Calculated properties

1. Co3 Ni1 in P63/mmc, no. 194: r²SCAN density 9.22 g/cm³, energy above the convex hull of competing phases -9 meV atom⁻¹, E_coh 4.73 eV/atom, electronic density of states at the Fermi level N(E_F) 0.50 per eV per atom